Simulation summary

ZnAu2Y2 (space group Cmmm) by GGA-PBEsol -> atomic volume 21.8 A^3/atom
Ge2SiN4 (space group Imma), under biaxial strain of -1.5% in the (001) plane by r²SCAN -> lowest Γ-point phonon frequency excluding acoustic modes (imaginary reported as negative) 177.7 cm^-1, Tr(κ_L)/3 at 300 K 65.64 W/(m K), lattice thermal conductivity (κ_xx + κ_yy + κ_zz)/3 at 300 K with one isotope per element 70.78 W/(m K)
GaAl6BN8 (space group P-4m2), -1% biaxial strain in the (001) plane by HSE06+BSE -> index of refraction n at a wavelength of 589 nm accounting for electron-hole attraction 2.236
Lu5TlWO12 (space group P1) by HSE06+BSE (remark: doubtful) -> lowest direct exciton binding energy 0.621 eV, lowest bright exciton energy 3.476 eV, index of refraction n at a wavelength of 589 nm accounting for electron-hole attraction 2.173
Au2CdGeSe2Te2 (space group Fmm2) by DFT-LDA (remark: doubtful: it includes the strain energy of another functional's geometry) -> E_f -0.08 eV atom⁻¹
TiPd (space group P4/nmm) by GGA-PBEsol -> density of electronic states g(E) within roughly 0.2 eV on either side of the Fermi level 0.996 states/eV per atom
ZnAgHf (space group P-6m2) by r²SCAN -> density of electronic states g(E) within roughly 0.2 eV on either side of the Fermi level 0.534 states/eV per atom, average v_F 5.093 10⁵ m/s, Drude ħω_p (rms average over x, y and z) 5.135 eV, Drude plasma frequency for light polarized in the basal plane 3.580 eV, ħω_p,c 7.313 eV, direction-averaged ρλ 11.26 10⁻¹⁶ Ω m²
AuCuPd2Sc2 (space group Amm2), fixed Sc2Pd2AgAu cell by GGA-PBEsol -> density of electronic states g(E) within roughly 0.2 eV on either side of the Fermi level 0.609 states/eV per atom